Q: What does DD-RSH-CAM give for K on Ga's site in Ga3AlP4 [P-43m] (an ordered alloy)?
A: The closest potassium–phosphorus distance, charge state -2 is 2.81 angstrom and the potassium displacement from the lattice site in the -2 charge state is 0.68 angstrom.

Task: estimate the DD-RSH-CAM result for a K interstitial defect in gallium phosphide (remark: this charge state isn't settled).
Answer: closest potassium–phosphorus distance, charge state -1 2.65 angstrom